r²SCAN+rVV10 predicts that a top Zr atom (originally bonded to 6 F; already out on the surface, 6.4 Å from its lattice site) carrying 1 HCOO (the surface has 1 F fewer) on F-terminated m-ZrO2(-111) (18.0 F nm⁻²) (reconstructed surface, 1.33 nm² cell) (remark: includes a rearrangement of the surface; the surface has many rebuilt forms, and lower ones may exist; the surface is metastable, as it has a lower form) has an atoms-in-molecules (AIM) Bader charge of Zr of 2.82 e, a Q_Bader(ligands, total) of -0.65 e, an outward movement of the Zr atom of -1.49 Å, a shortest Zr–surface bond length of 2.07 Å and a number of surface bonds retained by the Zr atom of 4.